DFT results

- H2NiSO5 in C2/c: GGA-PBE mean distance from Ni to its 6 nearest neighbours 2.080 Å
- ilmenite LN, (0001)-oriented surface, 18.5-Å-thick slab: DFT-LDA theoretical band gap 3.98 eV [observed: bulk LiNbO3 (R3c): band gap = 4.0 eV (approximate)]
- Li$_2$Y in Fd-3m, neutral interstitial O atom (O$_\text{i}$), 24-atom supercell: DFT-LDA largest shift of a host atom 0.198 Å
- Sb$_2$Se$_2$Te, two-dimensional structure: GGA-PBEsol electron affinity 4.38 eV